Crystal, Symmetry, Theory, Remark, Hole mass (harmonic mean over directions) [m_e]
Zr3Ge3N8, C2, GLLB-SC, doubtful, 1.350